Computed values

* 10H-SiC (P3m1, no. 156): r2SCAN meta-GGA hydrostatic piezoelectric coefficient d$_h$ 0.1 pC/N, lowest principal piezoelectric d coefficient (E ∥ polar axis) 0.0 pC/N, maximum shear piezoelectric coefficient 0.1 pC/N, maximum thickness-shear electromechanical coupling coefficient k² 0.0 %
* RhSnSbO6 (Cmmm): r2SCAN meta-GGA B$_0$ 221 GPa
* TiNb$_4$V$_3$O$_{10}$ (C2/c, no. 15): r²SCAN+U ρ$_{calc}$ 6.11 g/cm3, formation energy ΔE$_{cp}$ relative to the most competing phases 45 meV per atom
* Bi$_4$MoTeO$_{12}$ (P2$_1$, no. 4): r2SCAN meta-GGA formation energy from the elements -1.48 eV atom⁻¹
* Ca2PtInGaAs3 (P3m1): r²SCAN with spin-orbit coupling mean spin-splitting energy ⟨ΔE⟩ at E$_F$ (r²SCAN) 21 meV
* In$_2$TaNbO$_6$ (R3, no. 146): r²SCAN with independent particles and HSE06's gap, at 589 nm Δn at 589 nm (for hν < direct E$_g$) 0.024, n at 589 nm (for ħω < direct E$_g$) 2.33
* ScTi$_2$Ru$_3$ (P4/mmm, no. 123), (213) facet: DFT (PBEsol) surface energy γ 2.75 J m⁻²
* Ba$_4$Pb$_2$Ti$_4$SnNb$_4$O$_{24}$ (P$\bar{4}$2m, no. 111): r2SCAN meta-GGA (remark: with spin-orbit coupling) formation energy ΔE$_{cp}$ relative to the most competing phases 98 meV per atom
* InAs2Se6 (C2/c), (130) surface: r²SCAN+rVV10 surface energy γ 0.22 J m⁻²
* Y5ScN6 (C2/m): strained cells' stresses (r²SCAN) longitudinal elastic constant supplied to AMSET 349 GPa
* MgGaAlO$_4$ (P4$_1$22, no. 91): r2SCAN meta-GGA formation energy from the elements -2.81 eV atom⁻¹
* chalcopyrite ZnSiP$_2$ (I$\bar{4}$2d, no. 122), (100) facet: r2SCAN meta-GGA surface energy γ 1.13 J m⁻²